Computed values

compound; case; functional; remark; shortest bond from adsorbate Ti to surface Co [Å]
TiI4 adsorbed on the clean Co(0001) surface; intact molecule, surface coverage 1.19 nm^-2; rev-vdW-DF2; partly dissociated, with a bond stretched by over 18%; 2.07